First-principles data

formula & symmetry & method & result \\
\hline
monoclinic Ba$_4$RhAsBr$_2$ & P2/m, monoclinic & DFT-PBEsol & VRH shear modulus G 15.87 GPa; aggregate Young's modulus Y (VRH) 40.56 GPa; Poisson's ratio (Hill) 0.278; longitudinal acoustic velocity (polycrystalline average) 3.144 km s⁻¹; transverse elastic wave velocity in the polycrystal 1.744 km s⁻¹; elastic-constant Debye temperature T$_D$ 176.3 K \\
monoclinic SnSi$_4$GeC$_4$ & Cm, monoclinic & N12 & formation energy 0.19 eV atom⁻¹ \\
tetragonal CuHg$_2$GaTe$_4$ & I-4, tetragonal & DFT-PBEsol & C$_{44}$ 26.48 GPa; Poisson's ratio (Hill) 0.326; longitudinal acoustic velocity (polycrystalline average) 3.214 km s⁻¹; transverse elastic wave velocity in the polycrystal 1.632 km s⁻¹; elastic-constant Debye temperature T$_D$ 174.6 K \\
trigonal HfSn$_2$S$_5$Se & P3m1, trigonal & HISS & calculated bandgap energy 1.60 eV \\